crystal	space group	method	bulk modulus K [GPa]
ordered ScIrGe0.5Si0.5	Pmc21	r2SCAN	172